Simulation summary

- In3SbAs2 in Cmc2_1: MACE-MPA-0 (machine-learned potential) cell volume per atom 31.7 Å^3/atom